Simulation summary

## RbNa (space group Pm-3m)
DFT (LDA) results
D(E) averaged from about 0.4 eV below to about 0.4 eV above EF: 0.628 states/eV per atom

## MgHfB4 (space group Pmmm, No. 47)
DFT (r2SCAN) results
D(E) averaged from about 0.4 eV below to about 0.4 eV above EF: 0.201 states/eV per atom

## SnSi3 (space group P-6m2, No. 187), indium incorporated on the silicon sublattice (In_{Si}) (next to 4 Si), 1 out of 24
DFT (r2SCAN) results
remark: doubtful: the k-mesh, or the interpolation on it, may be too coarse
D(E) averaged from about 0.4 eV below to about 0.4 eV above EF: 0.088 states/eV per atom

## PdAuAg6 (space group P4/mmm, No. 123), neutral antisite silver on the gold sublattice (Ag_{Au}), supercell of 32 atoms
DFT (r2SCAN) results
D(E) averaged from about 0.4 eV below to about 0.4 eV above EF: 0.240 states/eV per atom

## TaWN2 (space group Pmm2), F substituting for N (next to 4 Ta and 2 W), 25% F
DFT-PBE results
D(E) averaged from about 0.4 eV below to about 0.4 eV above EF: 0.503 states/eV per atom

## P4Te3 (space group R-3m, No. 166), neutral antisite tellurium on the phosphorus sublattice (Te_{P}) (3-fold site), supercell of 28 atoms
PBE+D3(BJ) results
D(E) averaged from about 0.4 eV below to about 0.4 eV above EF: 0.318 states/eV per atom

## HfTiC2 (space group R-3m, No. 166), neutral hafnium-site vacancy (V_{Hf}), supercell of 28 atoms
DFT-PBE results
D(E) averaged from about 0.4 eV below to about 0.4 eV above EF: 0.290 states/eV per atom

## TiCrP (space group P-62m), Mn substituting for Cr, 1 in 9
DFT (r2SCAN) results
D(E) averaged from about 0.4 eV below to about 0.4 eV above EF: 0.501 states/eV per atom

## hexagonal Ti3Sn, neutral tin-site vacancy (V_{Sn}), supercell of 24 atoms
DFT-PBEsol results
remark: doubtful: the average over energy may be far from the value at the Fermi level itself, and can even change the other way
D(E) averaged from about 0.4 eV below to about 0.4 eV above EF: 1.252 states/eV per atom

## VWS4 (space group P-6m2, No. 187), neutral tungsten-site vacancy (v_{W}), supercell of 24 atoms
PBE+D3(BJ) results
D(E) averaged from about 0.4 eV below to about 0.4 eV above EF: 0.591 states/eV per atom
spin polarization P close to the Fermi level: -6.23 %
total magnetic moment per cell: 2.885 μB
maximum spin magnetic moment on a single atom: 0.661 μB

## PbSiGe2 (space group P3m1, No. 156), neutral germanium-site vacancy (V_{Ge}) (next to 1 Pb and 3 Si), supercell of 32 atoms
DFT (r2SCAN) results
D(E) averaged from about 0.4 eV below to about 0.4 eV above EF: 0.268 states/eV per atom

## ZrTiN2 (space group Cmmm, No. 65), tin incorporated on the titanium sublattice (Sn_{Ti}) (site 2 of 2), with 12.5% tin
rSCAN results
D(E) averaged from about 0.4 eV below to about 0.4 eV above EF: 0.384 states/eV per atom